Computed values

(11-20) Co2AgAl surface in P-6m2, slab thickness = 6.7 Å
functional: r²SCAN
density of states N(E) averaged over approximately E_F ± 0.2 eV: 0.481 states/eV per atom
electron spin polarization in an energy window around E_F: -30.51 %
largest local spin magnetic moment μ_spin: 1.944 μ_B

Si8C7Ge in Amm2
functional: v2-sregTM
theoretical energy separation between the highest filled and lowest empty states: 0.000 eV

Ru2CoNiAl4 in P4/mmm, Ir substituting for Ru (site 1 of 2), 1 in 8
functional: MACE-MPA-0 (machine-learned potential)
substitution energy E_sub: -0.5 eV

BiSbSe2Te in P-1, substitutional Br on the Se site (Br_{Se}) (next to 2 Bi and 1 Sb), on 1 of 12 sublattice sites
functional: r²SCAN+D3(BJ)
lattice constant a: 4.243 Å
b lattice parameter: 7.279 Å
c-axis lattice parameter: 10.17 Å
mean distance between the dopant and its 3 nearest neighbours: 3.050 Å
relative change in volume per atom: 1.333 %

Hf2ZrIrN in Cmcm, substitutional Sn on the Ir site (Sn_{Ir}), on 1 of 6 sublattice sites
functional: HSE06
density of states N(E) averaged over approximately E_F ± 0.4 eV: 0.392 states/eV per atom

NiCuAl in Cmcm, (001) surface, 3.8 Å film
functional: GGA-PBEsol
remark: doubtful
density of states N(E) averaged over approximately E_F ± 0.2 eV: 0.558 states/eV per atom

CdGa2SiAs4 in I-42m
functional: vdW-DF3-opt2
heat of formation: -0.2 eV/atom

Sc2RuCo in P4/mmm, Pd substituting for Co, 1 in 8
functional: HSE06
density of states N(E) averaged over approximately E_F ± 0.4 eV: 0.359 states/eV per atom